Relaxed structures from a DFT study of Al(N(CH3)3) adsorbed on Al-terminated D023-ZrAl3(110)

They can include metastable forms and reference structures, such as a clean host or a free molecule. Learned potentials proposed many of the starting structures, and made any amorphous part.

A slab (Al67C3H9NZr18), relaxed in rev-vdW-DF2 with the first 48 atoms held:
98
Lattice="12.1265 0 0 -0.2084 12.1247 0 0 0 27.5" pbc="T T F"
Al 6.063 0 6
Al 0.993 1.01 6
Al 8.05 2.021 6
Al 2.979 3.031 6
Al 10.036 4.042 6
Al 4.966 5.052 6
Al -0.104 6.062 6
Al 6.952 7.073 6
Al 1.882 8.083 6
Al 8.938 9.094 6
Al 3.869 10.104 6
Al 10.925 11.114 6
Al 3.529 0.505 7.417
Zr 10.662 1.439 7.417
Zr 5.437 2.602 7.417
Al 0.444 3.537 7.417
Al 7.502 4.546 7.417
Zr 2.508 5.481 7.417
Zr 9.41 6.644 7.417
Al 4.416 7.579 7.417
Al 11.474 8.588 7.417
Zr 6.481 9.523 7.417
Zr 1.256 10.685 7.417
Al 8.389 11.62 7.417
Al 6.063 0 8.834
Al 0.993 1.01 8.834
Al 8.05 2.021 8.834
Al 2.979 3.031 8.834
Al 10.036 4.042 8.834
Al 4.966 5.052 8.834
Al -0.104 6.062 8.834
Al 6.952 7.073 8.834
Al 1.882 8.083 8.834
Al 8.938 9.094 8.834
Al 3.869 10.104 8.834
Al 10.925 11.114 8.834
Zr 3.451 0.581 10.25
Al 10.584 1.516 10.25
Al 5.515 2.525 10.25
Zr 0.522 3.46 10.25
Zr 7.423 4.623 10.25
Al 2.43 5.558 10.25
Al 9.488 6.567 10.25
Zr 4.495 7.502 10.25
Zr 11.396 8.665 10.25
Al 6.403 9.599 10.25
Al 1.334 10.608 10.25
Zr 8.467 11.543 10.25
Al 6.06 0.006 11.591
Al 8.05 2.01 11.619
Al 10.045 4.041 11.612
Al 12.016 6.065 11.592
Al 1.88 8.08 11.592
Al 3.872 10.106 11.592
Al 1.012 1.024 11.729
Al 2.983 3.012 11.737
Al 4.976 5.061 11.719
Al 6.944 7.063 11.717
Al 8.959 9.091 11.738
Al 10.912 11.096 11.729
Al 7.53 4.515 12.91
Zr 10.663 1.44 13.061
Zr 5.478 2.608 13.112
Zr 2.516 5.479 13.075
Zr 9.403 6.601 13.118
Zr 6.483 9.516 13.076
Zr 1.273 10.668 13.054
Al 3.48 0.568 13.421
Al 0.522 3.463 13.414
Al 4.489 7.506 13.398
Al 11.409 8.637 13.422
Al 8.464 11.548 13.412
Al -0.075 6.049 14.245
Al 1.891 8.085 14.246
Al 3.867 10.096 14.246
Al 5.87 12.099 14.245
Al 8.092 2.008 14.327
Al 10.053 4.001 14.314
Al 1.012 1.008 14.553
Al 2.959 3.019 14.574
Al 4.954 5.061 14.616
Al 6.942 7.088 14.609
Al 8.949 9.119 14.574
Al 10.927 11.098 14.552
Al 7.489 4.569 15.449
H 7.098 2.313 17.484
H 9.361 3.189 17.498
H 5.709 3.42 17.64
N 7.603 4.368 17.569
H 9.639 4.945 17.667
H 6.089 5.816 17.881
H 7.754 6.455 17.895
C 6.739 3.231 17.971
C 9.002 4.107 17.983
C 7.118 5.615 18.207
H 6.765 3.107 19.067
H 9.055 3.995 19.08
H 7.15 5.513 19.305

A slab (Al67C3H9NZr18), relaxed in rev-vdW-DF2 with the first 48 atoms held:
98
Lattice="12.1265 0 0 -0.2084 12.1247 0 0 0 27.5" pbc="T T F"
Al 6.063 0 6
Al 0.993 1.01 6
Al 8.05 2.021 6
Al 2.979 3.031 6
Al 10.036 4.042 6
Al 4.966 5.052 6
Al -0.104 6.062 6
Al 6.952 7.073 6
Al 1.882 8.083 6
Al 8.938 9.094 6
Al 3.869 10.104 6
Al 10.925 11.114 6
Al 3.529 0.505 7.417
Zr 10.662 1.439 7.417
Zr 5.437 2.602 7.417
Al 0.444 3.537 7.417
Al 7.502 4.546 7.417
Zr 2.508 5.481 7.417
Zr 9.41 6.644 7.417
Al 4.416 7.579 7.417
Al 11.474 8.588 7.417
Zr 6.481 9.523 7.417
Zr 1.256 10.685 7.417
Al 8.389 11.62 7.417
Al 6.063 0 8.834
Al 0.993 1.01 8.834
Al 8.05 2.021 8.834
Al 2.979 3.031 8.834
Al 10.036 4.042 8.834
Al 4.966 5.052 8.834
Al -0.104 6.062 8.834
Al 6.952 7.073 8.834
Al 1.882 8.083 8.834
Al 8.938 9.094 8.834
Al 3.869 10.104 8.834
Al 10.925 11.114 8.834
Zr 3.451 0.581 10.25
Al 10.584 1.516 10.25
Al 5.515 2.525 10.25
Zr 0.522 3.46 10.25
Zr 7.423 4.623 10.25
Al 2.43 5.558 10.25
Al 9.488 6.567 10.25
Zr 4.495 7.502 10.25
Zr 11.396 8.665 10.25
Al 6.403 9.599 10.25
Al 1.334 10.608 10.25
Zr 8.467 11.543 10.25
Al 6.054 0.001 11.613
Al 8.049 2.031 11.617
Al 10.039 4.036 11.592
Al 12.019 6.061 11.592
Al 1.884 8.086 11.592
Al 3.875 10.101 11.592
Al 0.99 1.03 11.737
Al 2.961 3.018 11.729
Al 4.979 5.071 11.729
Al 6.932 7.076 11.737
Al 8.946 9.104 11.717
Al 10.915 11.106 11.72
Al 8.358 11.65 12.91
Zr 10.621 1.433 13.114
Zr 5.436 2.603 13.061
Zr 2.491 5.498 13.054
Zr 9.407 6.652 13.076
Zr 6.487 9.564 13.117
Zr 1.25 10.687 13.075
Al 3.453 0.579 13.414
Al 0.493 3.474 13.421
Al 7.426 4.62 13.412
Al 4.481 7.53 13.422
Al 11.402 8.66 13.398
Al 10.021 4.069 14.245
Al -0.103 6.071 14.246
Al 1.874 8.082 14.246
Al 3.841 10.117 14.245
Al 6.049 0.041 14.316
Al 8.006 2.036 14.323
Al 1.016 1.022 14.574
Al 2.961 3.033 14.553
Al 4.963 5.069 14.552
Al 6.941 7.049 14.574
Al 8.948 9.084 14.611
Al 10.944 11.105 14.615
Al 8.418 11.61 15.449
H 6.666 0.71 17.51
H 8.829 1.798 17.46
H 10.321 0.833 17.598
N 8.32 11.829 17.568
H 6.349 11.062 17.697
C 9.283 0.924 17.946
H 8.377 9.741 17.92
H 9.971 10.539 17.878
C 6.907 11.959 17.998
C 8.931 10.643 18.214
H 9.264 1.055 19.042
H 6.856 12.077 19.094
H 8.901 10.755 19.311

A slab (Al67C3H9NZr18), relaxed in rev-vdW-DF2 with the first 48 atoms held:
98
Lattice="12.1265 0 0 -0.2084 12.1247 0 0 0 27.5" pbc="T T F"
Al 6.063 0 6
Al 0.993 1.01 6
Al 8.05 2.021 6
Al 2.979 3.031 6
Al 10.036 4.042 6
Al 4.966 5.052 6
Al -0.104 6.062 6
Al 6.952 7.073 6
Al 1.882 8.083 6
Al 8.938 9.094 6
Al 3.869 10.104 6
Al 10.925 11.114 6
Al 3.529 0.505 7.417
Zr 10.662 1.439 7.417
Zr 5.437 2.602 7.417
Al 0.444 3.537 7.417
Al 7.502 4.546 7.417
Zr 2.508 5.481 7.417
Zr 9.41 6.644 7.417
Al 4.416 7.579 7.417
Al 11.474 8.588 7.417
Zr 6.481 9.523 7.417
Zr 1.256 10.685 7.417
Al 8.389 11.62 7.417
Al 6.063 0 8.834
Al 0.993 1.01 8.834
Al 8.05 2.021 8.834
Al 2.979 3.031 8.834
Al 10.036 4.042 8.834
Al 4.966 5.052 8.834
Al -0.104 6.062 8.834
Al 6.952 7.073 8.834
Al 1.882 8.083 8.834
Al 8.938 9.094 8.834
Al 3.869 10.104 8.834
Al 10.925 11.114 8.834
Zr 3.451 0.581 10.25
Al 10.584 1.516 10.25
Al 5.515 2.525 10.25
Zr 0.522 3.46 10.25
Zr 7.423 4.623 10.25
Al 2.43 5.558 10.25
Al 9.488 6.567 10.25
Zr 4.495 7.502 10.25
Zr 11.396 8.665 10.25
Al 6.403 9.599 10.25
Al 1.334 10.608 10.25
Zr 8.467 11.543 10.25
Al 6.06 0.006 11.592
Al 8.051 2.01 11.616
Al 10.046 4.041 11.613
Al 12.016 6.066 11.592
Al 1.881 8.08 11.592
Al 3.872 10.106 11.592
Al 1.012 1.023 11.729
Al 2.983 3.011 11.737
Al 4.976 5.06 11.719
Al 6.944 7.062 11.718
Al 8.959 9.091 11.737
Al 10.912 11.096 11.729
Al 7.532 4.515 12.91
Zr 10.663 1.439 13.06
Zr 5.478 2.608 13.114
Zr 2.515 5.479 13.075
Zr 9.404 6.602 13.116
Zr 6.483 9.515 13.076
Zr 1.274 10.668 13.054
Al 3.48 0.568 13.421
Al 0.52 3.462 13.414
Al 4.49 7.506 13.399
Al 11.41 8.636 13.422
Al 8.465 11.545 13.413
Al -0.077 6.049 14.245
Al 1.891 8.085 14.246
Al 3.867 10.095 14.246
Al 5.87 12.098 14.245
Al 8.093 2.006 14.321
Al 10.05 4 14.316
Al 1.011 1.008 14.553
Al 2.956 3.019 14.574
Al 4.948 5.06 14.615
Al 6.943 7.085 14.612
Al 8.949 9.117 14.574
Al 10.928 11.097 14.552
Al 7.475 4.562 15.448
H 7.641 2.251 17.481
H 9.6 3.661 17.508
H 6.012 2.969 17.61
N 7.604 4.367 17.567
H 9.433 5.432 17.673
H 5.773 5.384 17.882
H 7.222 6.423 17.907
C 7.052 3.047 17.957
C 9.023 4.463 17.989
C 6.819 5.447 18.211
H 7.09 2.931 19.054
H 9.097 4.366 19.086
H 6.873 5.347 19.309

A slab (Al67C3H9NZr18), relaxed in rev-vdW-DF2 with the first 48 atoms held:
98
Lattice="12.1265 0 0 -0.2084 12.1247 0 0 0 27.5" pbc="T T F"
Al 6.063 0 6
Al 0.993 1.01 6
Al 8.05 2.021 6
Al 2.979 3.031 6
Al 10.036 4.042 6
Al 4.966 5.052 6
Al -0.104 6.062 6
Al 6.952 7.073 6
Al 1.882 8.083 6
Al 8.938 9.094 6
Al 3.869 10.104 6
Al 10.925 11.114 6
Al 3.529 0.505 7.417
Zr 10.662 1.439 7.417
Zr 5.437 2.602 7.417
Al 0.444 3.537 7.417
Al 7.502 4.546 7.417
Zr 2.508 5.481 7.417
Zr 9.41 6.644 7.417
Al 4.416 7.579 7.417
Al 11.474 8.588 7.417
Zr 6.481 9.523 7.417
Zr 1.256 10.685 7.417
Al 8.389 11.62 7.417
Al 6.063 0 8.834
Al 0.993 1.01 8.834
Al 8.05 2.021 8.834
Al 2.979 3.031 8.834
Al 10.036 4.042 8.834
Al 4.966 5.052 8.834
Al -0.104 6.062 8.834
Al 6.952 7.073 8.834
Al 1.882 8.083 8.834
Al 8.938 9.094 8.834
Al 3.869 10.104 8.834
Al 10.925 11.114 8.834
Zr 3.451 0.581 10.25
Al 10.584 1.516 10.25
Al 5.515 2.525 10.25
Zr 0.522 3.46 10.25
Zr 7.423 4.623 10.25
Al 2.43 5.558 10.25
Al 9.488 6.567 10.25
Zr 4.495 7.502 10.25
Zr 11.396 8.665 10.25
Al 6.403 9.599 10.25
Al 1.334 10.608 10.25
Zr 8.467 11.543 10.25
Al 6.065 0.003 11.592
Al 8.055 2.018 11.591
Al 10.026 4.042 11.615
Al -0.105 6.072 11.618
Al 1.885 8.078 11.591
Al 3.865 10.102 11.592
Al 1.001 1.021 11.717
Al 2.97 3.022 11.718
Al 4.963 5.072 11.738
Al 6.934 7.06 11.729
Al 8.951 9.112 11.729
Al 10.905 11.117 11.738
Al 0.415 3.565 12.911
Zr 10.668 1.481 13.116
Zr 5.43 2.604 13.075
Zr 2.467 5.475 13.114
Zr 9.41 6.644 13.061
Zr 6.464 9.54 13.055
Zr 1.254 10.693 13.076
Al 3.456 0.577 13.396
Al 7.426 4.62 13.413
Al 4.466 7.515 13.422
Al 11.399 8.662 13.412
Al 8.454 11.571 13.422
Al 8.021 2.034 14.245
Al 1.869 8.112 14.245
Al 3.87 10.113 14.247
Al 5.846 12.123 14.246
Al 10.021 4.081 14.319
Al 11.983 6.079 14.323
Al 1.004 1.005 14.61
Al 2.991 3.02 14.611
Al 4.987 5.064 14.574
Al 6.935 7.074 14.553
Al 8.937 9.11 14.553
Al 10.914 11.092 14.574
Al 0.459 3.537 15.45
H 11.373 5.548 17.5
N 0.349 3.74 17.572
H 10.383 4.07 17.604
H 1.68 5.388 17.559
H 2.46 3.795 17.746
H 11.456 1.899 17.809
H 1.11 1.788 17.874
C 1.593 4.403 18.037
C 11.301 4.555 17.963
C 0.242 2.389 18.174
H 1.571 4.519 19.134
H 11.264 4.655 19.061
H 0.207 2.468 19.274

A slab (Al67C3H9NZr18), relaxed in rev-vdW-DF2 with the first 48 atoms held:
98
Lattice="12.1265 0 0 -0.2084 12.1247 0 0 0 27.5" pbc="T T F"
Al 6.063 0 6
Al 0.993 1.01 6
Al 8.05 2.021 6
Al 2.979 3.031 6
Al 10.036 4.042 6
Al 4.966 5.052 6
Al -0.104 6.062 6
Al 6.952 7.073 6
Al 1.882 8.083 6
Al 8.938 9.094 6
Al 3.869 10.104 6
Al 10.925 11.114 6
Al 3.529 0.505 7.417
Zr 10.662 1.439 7.417
Zr 5.437 2.602 7.417
Al 0.444 3.537 7.417
Al 7.502 4.546 7.417
Zr 2.508 5.481 7.417
Zr 9.41 6.644 7.417
Al 4.416 7.579 7.417
Al 11.474 8.588 7.417
Zr 6.481 9.523 7.417
Zr 1.256 10.685 7.417
Al 8.389 11.62 7.417
Al 6.063 0 8.834
Al 0.993 1.01 8.834
Al 8.05 2.021 8.834
Al 2.979 3.031 8.834
Al 10.036 4.042 8.834
Al 4.966 5.052 8.834
Al -0.104 6.062 8.834
Al 6.952 7.073 8.834
Al 1.882 8.083 8.834
Al 8.938 9.094 8.834
Al 3.869 10.104 8.834
Al 10.925 11.114 8.834
Zr 3.451 0.581 10.25
Al 10.584 1.516 10.25
Al 5.515 2.525 10.25
Zr 0.522 3.46 10.25
Zr 7.423 4.623 10.25
Al 2.43 5.558 10.25
Al 9.488 6.567 10.25
Zr 4.495 7.502 10.25
Zr 11.396 8.665 10.25
Al 6.403 9.599 10.25
Al 1.334 10.608 10.25
Zr 8.467 11.543 10.25
Al 6.054 0.001 11.613
Al 8.049 2.032 11.619
Al 10.039 4.036 11.591
Al 12.019 6.061 11.592
Al 1.884 8.086 11.592
Al 3.874 10.101 11.591
Al 0.99 1.03 11.737
Al 2.961 3.018 11.729
Al 4.979 5.071 11.729
Al 6.932 7.076 11.738
Al 8.946 9.104 11.717
Al 10.915 11.105 11.719
Al 8.361 11.65 12.911
Zr 10.621 1.434 13.112
Zr 5.436 2.602 13.061
Zr 2.491 5.498 13.054
Zr 9.408 6.651 13.076
Zr 6.487 9.565 13.118
Zr 1.249 10.687 13.075
Al 3.452 0.579 13.414
Al 0.493 3.474 13.421
Al 7.427 4.619 13.412
Al 4.482 7.529 13.422
Al 11.402 8.66 13.397
Al 10.022 4.069 14.245
Al -0.103 6.071 14.247
Al 1.873 8.081 14.246
Al 3.84 10.117 14.245
Al 6.047 0.04 14.315
Al 8.008 2.035 14.326
Al 1.014 1.023 14.574
Al 2.962 3.033 14.553
Al 4.964 5.069 14.552
Al 6.942 7.048 14.574
Al 8.949 9.083 14.609
Al 10.937 11.104 14.614
Al 8.403 11.608 15.449
H 6.998 1.183 17.489
H 9.395 1.619 17.492
N 8.299 11.822 17.569
H 10.546 0.269 17.673
H 6.19 11.635 17.652
H 7.757 9.798 17.877
H 9.513 10.116 17.886
C 7.178 0.214 17.975
C 9.564 0.652 17.985
C 8.535 10.502 18.202
H 7.14 0.332 19.071
H 9.545 0.782 19.081
H 8.51 10.602 19.301
